First-principles data

According to the Bethe-Salpeter equation (on r2SCAN's bands, from G0W0's gap), Sr2Al3O6 in I-43m (gap: G0W0) has a calculated first bright exciton energy (based on the G0W0 gap) of 1.72 eV.
According to the Bethe-Salpeter equation (on r2SCAN's bands, from G0W0's gap), (C2H6)(CH4)(HCl)2(PCl2F) in P1 (gap: G0W0) has a calculated first bright exciton energy (based on the G0W0 gap) of 5.73 eV.
According to the Bethe-Salpeter equation (on r2SCAN's bands, from G0W0's gap), In4Ge(PF6)4Cl2 in C2, No. 5 (gap: G0W0) has a calculated first bright exciton energy (based on the G0W0 gap) of 5.83 eV.
At the the Bethe-Salpeter equation (on r2SCAN's bands, from G0W0's gap) level, BaZnSnWO6 in R3m, No. 160 shows a calculated first bright exciton energy (based on the G0W0 gap) of 3.59 eV.
According to the Bethe-Salpeter equation (on r2SCAN's bands, from G0W0's gap), CaGe2O5 in P-1 has a calculated first bright exciton energy (based on the G0W0 gap) of 5.54 eV.
According to the Bethe-Salpeter equation (on r2SCAN's bands, from G0W0's gap), NdInO3 in P63cm, No. 185 (gap: G0W0) (remark: 4f levels left out) has a calculated first bright exciton energy (based on the G0W0 gap) of 3.99 eV.
At the the Bethe-Salpeter equation (on r2SCAN's bands, from G0W0's gap) level, calcite-type AlBO3 (gap: G0W0) shows a calculated first bright exciton energy (based on the G0W0 gap) of 8.83 eV.
At the the Bethe-Salpeter equation (on r2SCAN's bands, from G0W0's gap) level, Y2Ge2O7 in P43212 shows a calculated first bright exciton energy (based on the G0W0 gap) of 6.18 eV.
According to the Bethe-Salpeter equation (on r2SCAN's bands, from G0W0's gap), SiO(SeO3) in P21/c, No. 14 has a calculated first bright exciton energy (based on the G0W0 gap) of 4.89 eV.
At the the Bethe-Salpeter equation (on r2SCAN's bands, from G0W0's gap) level, KMoF7 in R3, No. 146 (gap: G0W0) shows a calculated first bright exciton energy (based on the G0W0 gap) of 4.68 eV.
According to the Bethe-Salpeter equation (on r2SCAN's bands, from G0W0's gap), BaTeF6 in P21, No. 4 (gap: G0W0) has a calculated first bright exciton energy (based on the G0W0 gap) of 6.14 eV.
At the the Bethe-Salpeter equation (on r2SCAN's bands, from G0W0's gap) level, Sb2O2(SO4) in C2/c, No. 15 (gap: G0W0) shows a calculated first bright exciton energy (based on the G0W0 gap) of 4.71 eV.